First-principles data

- amorphous InGaZnO4 (cooled at 270 K/ps), O atom (bonded to 3 In and 1 Zn at 1.96 to 2.37 Å), defect-free, quenched sample 6: r²SCAN (remark: such values missed their lab check; a learned potential made the glass) C_Q(¹⁷O) 4.07 MHz, quadrupolar asymmetry 0.43